First-principles data

With r2SCAN meta-GGA, we obtain for ordered Ba₀.₅Sr₀.₅ReO₃ (P4/mmm, No. 123) a calculated band gap of 1.26 eV.

Calculations on MgCaBaTe₂Se (Cmcm, No. 63) with HSE06 hybrid DFT yield a calculated band gap of 2.28 eV.